{"formula": "Cu2FeScO4", "sg": "P-3m1", "xc": "r2SCAN+U shifted to the HSE06 gap", "refractive index perpendicular to the c axis at 589 nm": 2.94, "n_c(589 nm)": 2.77}
{"formula": "K2Cu3Zn(PO4)3F", "sg": "P21/m", "xc": "r2SCAN shifted to the HSE06 gap", "index of refraction at 589 nm for light polarized 28° from the c-axis": 1.64, "index of refraction for b-polarized light (589 nm)": 1.72, "principal refractive index at 589 nm (28° from a)": 1.76}
{"formula": "YCuF5", "sg": "C2/c", "xc": "r2SCAN shifted to the HSE06 gap", "index of refraction for b-polarized light (589 nm)": 1.43, "principal refractive index at 589 nm (3° from a)": 1.47, "589 nm index of refraction with vibration direction nearly normal to (001)": 1.48}
{"formula": "TlSrCrF6", "sg": "Imma", "xc": "r2SCAN+U shifted to the HSE06 gap", "index of refraction for a-polarized light (589 nm)": 1.59, "index of refraction for b-polarized light (589 nm)": 1.61, "n_c(589 nm)": 1.61}
{"formula": "Sr2ZnRhO6", "sg": "R-3", "xc": "r2SCAN shifted to the HSE06 gap", "refractive index perpendicular to the c axis at 589 nm": 2.25, "n_c(589 nm)": 1.95}
{"formula": "Na2LiAlAs2", "sg": "Ibam", "xc": "r2SCAN shifted to the HSE06 gap", "index of refraction for a-polarized light (589 nm)": 3.00, "index of refraction for b-polarized light (589 nm)": 2.96, "n_c(589 nm)": 3.14}
{"formula": "NbO(PO4)", "sg": "P4/n", "xc": "r2SCAN shifted to the HSE06 gap", "refractive index perpendicular to the c axis at 589 nm": 1.93, "n_c(589 nm)": 2.03}
{"formula": "In2S3", "sg": "C2/m", "xc": "r2SCAN shifted to the HSE06 gap", "index of refraction at 589 nm for light polarized 46° from the c-axis": 2.87, "index of refraction for b-polarized light (589 nm)": 2.94, "principal refractive index at 589 nm (26° from a)": 2.95, "experiment": "In2S3 (γ, P-3m1): refractive index 3.06 (300 K, As-doped)"}
{"formula": "C16H32In2N4", "sg": "P-1", "xc": "r2SCAN+rVV10 shifted to the HSE06 gap", "principal refractive index at 589 nm (31° from a)": 1.63, "refractive index at 589 nm in a direction 28° from the b axis": 1.75, "index of refraction at 589 nm for light polarized 25° from the c-axis": 1.78}
{"formula": "Cs2AgP", "sg": "Cmcm", "xc": "r2SCAN+rVV10 shifted to the HSE06 gap", "index of refraction for a-polarized light (589 nm)": 2.57, "index of refraction for b-polarized light (589 nm)": 3.39, "n_c(589 nm)": 3.41}
{"formula": "WMo2Te2Se4", "sg": "P3m1", "xc": "r2SCAN+rVV10 shifted to the HSE06 gap", "refractive index perpendicular to the c axis at 589 nm": 4.64, "n_c(589 nm)": 3.56}
{"formula": "Nb2S2ICl", "sg": "Imm2", "xc": "r2SCAN shifted to the HSE06 gap", "index of refraction for a-polarized light (589 nm)": 4.52, "index of refraction for b-polarized light (589 nm)": 2.80, "n_c(589 nm)": 2.98}